Simulation summary

DFT (r2SCAN) gives Y4Hf3Ge3O18 (Cm, no. 8) an avg. NN distance at the Ge site (6 neighbors) of 1.913 Å. DFT (r2SCAN) gives Ge4Sn4S2Te5Se (P2/m) an avg. NN distance at the Ge site (6 neighbors) of 2.891 Å. DFT (r2SCAN) gives Cd4GeSiO8 (P2/m, no. 10) an avg. NN distance at the Ge site (6 neighbors) of 1.931 Å. r2SCAN+rVV10 predicts that CaGeCl4 (C2/m, no. 12) has an avg. NN distance at the Ge site (6 neighbors) of 2.684 Å.